DFT results

1. Ga3 Mo1 (P42/mnm), neutral vacancy on the Ga sublattice (V(Ga)) (3-fold site), Ga-rich case, periodic cell with 32 atoms: r2SCAN+rVV10 formation energy 2.57 eV